Computed values

a mean-field microkinetic model on RPBE//rev-vdW-DF2 (worse than guessing on published processes) run on thermal ALD of CuAl2 on Al/Cu-terminated θ-CuAl2(101) from [CuI]3, then Al(CH3)3, doses: 10 Pa for 2 s then 100 Pa for 10 s, with 5 s purges (remark: this model missed its lab check; growth may be false or begin too cold, as the functionals may put it too far downhill; growth from the precursor alone may be false; saturation is unsure, as dense layers rebuild the surface; unlimited, CVD-like growth from an endless supply of gas, off the film's composition, with solid C favoured; not yet steady) finished: net Al growth per cycle at 400 °C = 9.7 atoms/nm², net Cu growth per cycle at 400 °C = 18 atoms/nm²
a mean-field microkinetic model on RPBE//rev-vdW-DF2 (worse than guessing on published processes) run on thermal ALD of Ni2Al3 on Al-terminated Ni2Al3(10-11) from NiCp2, then AlCl3, then H2, doses: 10 Pa for 2 s then 100 Pa for 10 s then 100 Pa for 10 s, with 5 s purges (remark: this model missed its lab check; the model has no sink for the precursor's carbon, so any that stays limits growth; no growth of Ni2Al3; that may be false, as this functional puts deposition too far uphill; not yet steady) finished: net Al growth per cycle at 300 °C = -0.024 atoms/nm², net Ni growth per cycle at 300 °C = -0.015 atoms/nm²
a mean-field microkinetic model on optB88-vdW//rev-vdW-DF2 (worse than guessing on published processes) run on thermal ALD of ZrAl3 on Al-terminated D023-ZrAl3(110) from Zr(N(CH3)2)3Cp, then Al(CH3)3, doses: 10 Pa for 2 s then 100 Pa for 10 s, with 5 s purges (remark: this model missed its lab check; the model has no sink for the precursor's carbon, so any that stays limits growth; the cycles deposit an excess of the co-reactant's metal, with solid C favoured; the co-reactant alone keeps depositing its own metal) finished: net Al growth per cycle at 400 °C = 8.7 atoms/nm², net Zr growth per cycle at 400 °C = 0.00 atoms/nm²
a mean-field microkinetic model on rev-vdW-DF2 (worse than guessing on published processes) run on thermal ALD of CuAl on Al/Cu-terminated η2-CuAl(001) (axes b < c < a) from Cu(hfac)(vtms), then AlH(CH3)2, doses: 10 Pa for 2 s then 100 Pa for 10 s, with 5 s purges, hfac: hexafluoroacetylacetonate, vtms: vinyltrimethylsilane, SiC5H12 (remark: this model missed its lab check; the precursor already loosens a ligand as it lands; the model has no sink for the precursor's carbon, so any that stays limits growth; some by-products' volatility is assumed; saturation is unsure, as dense layers rebuild the surface; no growth of CuAl, with solid Al2O3 favoured; that may be false, as this functional puts deposition too far uphill; the co-reactant alone keeps depositing its own metal; not yet steady) finished: net Al growth per cycle at 100 °C = 0.018 atoms/nm², net Cu growth per cycle at 100 °C = 0.00 atoms/nm²
a mean-field microkinetic model on rev-vdW-DF2 (worse than guessing on published processes) run on thermal ALD of NiAl on Al-terminated NiAl(100) from Ni(tmeda)Cl2, then AlI3, then H2, doses: 10 Pa for 2 s then 100 Pa for 10 s then 100 Pa for 10 s, with 5 s purges, tmeda: tetramethylethylenediamine (remark: this model missed its lab check; growth from the precursor alone may be false; the precursor already loosens a ligand as it lands; the model has no sink for the precursor's carbon, so any that stays limits growth; no growth of NiAl; that may be false, as this functional puts deposition too far uphill; not yet steady; deposition starts late, within 200 more cycles) finished: net Al growth per cycle at 200 °C = 0.00 atoms/nm², net Ni growth per cycle at 200 °C = 0.019 atoms/nm²
a mean-field microkinetic model on RPBE//rev-vdW-DF2 (worse than guessing on published processes) run on thermal ALD of TiAl on Al-terminated γ-TiAl(110) from TiCpCl3, then Al(C2H5)3, doses: 10 Pa for 2 s then 100 Pa for 10 s, with 5 s purges (remark: this model missed its lab check; the model has no sink for the precursor's carbon, so any that stays limits growth; no growth of TiAl, with solid C favoured; that may be false, as this functional puts deposition too far uphill; the co-reactant alone keeps depositing its own metal; not yet steady) finished: net Al growth per cycle at 400 °C = 0.21 atoms/nm², net Ti growth per cycle at 400 °C = 0.00 atoms/nm²
a mean-field microkinetic model on optB88-vdW//rev-vdW-DF2 (worse than guessing on published processes) run on thermal ALD of IrAl on Al/Ir-terminated IrAl(110) from Ir(acac)3, then Al(N(CH3)2)3, then H2, doses: 10 Pa for 2 s then 100 Pa for 10 s then 100 Pa for 10 s, with 5 s purges, acac: acetylacetonate (remark: this model missed its lab check; the model has no sink for the precursor's carbon, so any that stays limits growth; no growth of IrAl, with solid Al2O3 favoured; that may be false, as this functional puts deposition too far uphill) finished: net Al growth per cycle at 300 °C = 0.42 atoms/nm², net Ir growth per cycle at 300 °C = 0.011 atoms/nm²
a mean-field microkinetic model on rev-vdW-DF2 (worse than guessing on published processes) run on thermal ALD of RuAl on Al/Ru-terminated RuAl(110) from Ru(C6H6)(chd), then AlH(CH3)2, doses: 10 Pa for 2 s then 100 Pa for 10 s, with 5 s purges, chd: 1,3-cyclohexadiene (remark: this model missed its lab check; the model has no sink for the precursor's carbon, so any that stays limits growth; no growth of RuAl, with solid C favoured; that may be false, as this functional puts deposition too far uphill) finished: net Al growth per cycle at 400 °C = 0.00 atoms/nm², net Ru growth per cycle at 400 °C = 0.00 atoms/nm²
a mean-field microkinetic model on r2SCAN+rVV10//rev-vdW-DF2 (worse than guessing on published processes) run on thermal ALD of CoAl on Al/Co-terminated CoAl(110) from Co(EtCp)2, then Al(CH3)2Cl, then H2, doses: 10 Pa for 2 s then 100 Pa for 10 s then 100 Pa for 10 s, with 5 s purges (remark: this model missed its lab check; the model has no sink for the precursor's carbon, so any that stays limits growth; the slab's lower magnetic state isn't used; self-limited growth, with solid Al4C3 favoured) finished: net Al growth per cycle at 400 °C = 0.28 atoms/nm², net Co growth per cycle at 400 °C = 0.27 atoms/nm²